Simulation summary

single Ag adatom on a pseudomorphic Ag monolayer on Mo(110) by r²SCAN+rVV10 (remark: not checked against measurements; the clean slab's structure differs between functionals; the added element's arrangement is assumed) -> Ea for hopping along the fast-diffusion direction 0.219 eV